formula  system  theory  remark  activation energy (Ea) relative to the adsorbed reactant state [eV]
Ir(hfac)(CO)* → Ir(CO)* + hfac* on the Ir(100) surface  hfac: hexafluoroacetylacetonate  r²SCAN+rVV10//rev-vdW-DF2  the same calculation in rev-vdW-DF2 missed its lab check; a bond is so stretched that an adsorbate may be little more than its pieces; the barrier may be too low, as DFT didn't follow the whole path  0.71
the reaction CHCCHCHCHCC* → CCCHCHCHCC* + H* on Rh(100)  -  rev-vdW-DF2  this method missed its lab check  0.92